Computed values

formula  system  functional  remark  activation barrier (from the adsorbed state) [eV]  transition-state energy (relative to the separated reactants) [eV]  reverse barrier (from the adsorbed products) [eV]
amorphous SiO2 with 4.1 Si-CH3 per nm²  etch step (*O)2Si(CH3)2 + HF(g) + NH3(g) → (*O)SiF(CH3)2 + *OH + NH3(g) (HF breaking the Si-O back bond, with NH3 as the proton's relay), at the Si that starts bonded to O at 1.64, O at 1.65, C at 1.84 and C at 1.85 Å, whose 1.64 Å bond breaks, 1.45 nm² cell  HSE06-D3(BJ)//r²SCAN+rVV10 with a CCSD(T) cluster correction  r2SCAN+rVV10 missed its lab check on barriers; may include the release of crowding strain; one patch of a glass that a learned potential made; one site of one small amorphous model  0.98  -0.10  0.84